| Formula | Symmetry | Theory | Remark | Result |
|---|---|---|---|---|
| monoclinic Sr5LaV2O7N3(102) surface | P21, No. 4 | r2SCAN | on (102), next to La, N and Sr | ΔE‡_diss(H2*, r²SCAN) 0.08 eV; EFS(H2 dissociation, adjacent fragments, r²SCAN) -0.94 eV; TS energy for H2 bond scission calculated with the r2SCAN meta-GGA -0.07 eV |
| orthorhombic Rh2SnTe(001) surface | Pmn21, No. 31 | r2SCAN | on the Te side of (001), next to Rh | ΔE‡_diss(H2*, r²SCAN) 0.07 eV; TS energy for H2 bond scission calculated with the r2SCAN meta-GGA -0.39 eV; EFS(H2 dissociation, adjacent fragments, r²SCAN) -0.44 eV |
| orthorhombic Ba3O2Te(010) surface | Cmcm, No. 63 | r2SCAN | on (010), next to Ba and O | ΔE‡_diss(H2*, r²SCAN) 0.28 eV; r2SCAN activation energy for H2 dissociation from the gas phase 0.19 eV; TS energy for H2 bond scission calculated with the r2SCAN meta-GGA 0.19 eV |
| monoclinic La4Ga2O9(11-1) surface | P21/c, No. 14 | r2SCAN | on (11−1), nearest to O | ΔE‡_diss(H2*, r²SCAN) 0.13 eV; TS energy for H2 bond scission calculated with the r2SCAN meta-GGA -0.05 eV |
| double perovskite Sr2YTaO6(010) surface | - | r2SCAN | on (010), next to O, Sr and Y | ΔE‡_diss(H2*, r²SCAN) 0.03 eV; TS energy for H2 bond scission calculated with the r2SCAN meta-GGA -0.15 eV; EFS(H2 dissociation, adjacent fragments, r²SCAN) -0.74 eV |
| monoclinic Zr5Pd5Cu2Au8(010) surface | P2/c, No. 13 | r2SCAN | on (010), nearest to Cu and Zr | ΔE‡_diss(H2*, r²SCAN) 0.31 eV; TS energy for H2 bond scission calculated with the r2SCAN meta-GGA -0.05 eV |
| orthorhombic MgNiAs(210) surface | Pnma, No. 62 | r2SCAN | on (210), next to Ni | ΔE‡_diss(H2*, r²SCAN) 0.04 eV; TS energy for H2 bond scission calculated with the r2SCAN meta-GGA -0.10 eV; EFS(H2 dissociation, adjacent fragments, r²SCAN) -0.26 eV |
| orthorhombic KW3Te3(001) surface | Pnma, No. 62 | r2SCAN | on (001), next to W | ΔE‡_diss(H2*, r²SCAN) 2.21 eV; r2SCAN activation energy for H2 dissociation from the gas phase 2.13 eV; EFS(H2 dissociation, adjacent fragments, r²SCAN) 2.12 eV; TS energy for H2 bond scission calculated with the r2SCAN meta-GGA 2.13 eV |
| orthorhombic NiCu4Zn(113) surface | Pmma, No. 51 | r2SCAN | on (113), nearest to Ni | ΔE‡_diss(H2*, r²SCAN) 0.03 eV; EFS(H2 dissociation, adjacent fragments, r²SCAN) -1.26 eV; TS energy for H2 bond scission calculated with the r2SCAN meta-GGA -0.42 eV |
| monoclinic Na3Sr2TaO6(131) surface | C2/m, No. 12 | r2SCAN | on (131), nearest to O | ΔE‡_diss(H2*, r²SCAN) 0.02 eV; TS energy for H2 bond scission calculated with the r2SCAN meta-GGA -0.08 eV |
| rhombohedral Ba7Ta6O21(0001) surface | R-3m, No. 166 | r2SCAN | on the first side of (0001), next to Ba, O and Ta | ΔE‡_diss(H2*, r²SCAN) 2.13 eV; r2SCAN activation energy for H2 dissociation from the gas phase 2.02 eV; TS energy for H2 bond scission calculated with the r2SCAN meta-GGA 2.02 eV |
| tetragonal Ra3Pb2O3(001) surface | P4/nmm, No. 129 | r2SCAN | on the first side of (001), nearest to O and Ra | ΔE‡_diss(H2*, r²SCAN) 0.08 eV; TS energy for H2 bond scission calculated with the r2SCAN meta-GGA -0.02 eV |